* YFe₂Si₂ (space group I4/mmm, #139): vdW-DF3-opt2 cell volume per atom 14.7 A^3/atom
* NiSiO₃ (nickel metasilicate) (space group R3̄, #148), -2.25% uniaxial strain along [0001]: PBEsol+U+SOC net magnetization 0.40 Bohr magnetons per atom
* Sc₃Ti₃In₂ (space group Amm2, #38): r2SCAN (remark: doubtful: it includes the strain energy of another functional's geometry) ΔHf -0.24 eV atom⁻¹
* TiAu₄ (space group I4/m, #87): HSE06 (remark: without LO-TO splitting) ω_max(Γ) 211 cm^-1
* Sr₄As₂N (space group I4/mmm, #139): PBEsol (remark: doubtful) basal-plane resistivity due to electron-phonon scattering at 300 K 52.96 μΩ cm, phonon-limited electrical resistivity ρc at 300 K 111.7 μΩ cm, electron-phonon coupling strength λ 0.268, 300 K electron mean free path 6.572 nm
* In3P2As (space group C222): PBEsol (remark: without LO-TO splitting) ω_max(Γ) 320 cm^-1
* W₂CSi (space group Pmm2, #25): HSE12+SOC cell volume per atom 12.9 A^3/atom
* ScGaN₂ (space group Pmn2₁, #31): r2SCAN (remark: without LO-TO splitting) ω_max(Γ) 657 cm^-1
* HfRhCuSi₂ (space group I4̄m2, #119): HSE06 calculated bandgap energy 0.00 eV
* Ru3Ir (space group P63/mmc): r2SCAN resistivity ρ at 300 K 7.4 μΩ cm
* InAlPAs (space group Pmm2), +1.5% uniaxial strain along [001]: evGW0@r2SCAN calculated bandgap energy 1.71 eV
* Cu₂CdI₄ (space group I4̄2m, #121): MS2 electron effective mass m* 0.26 mₑ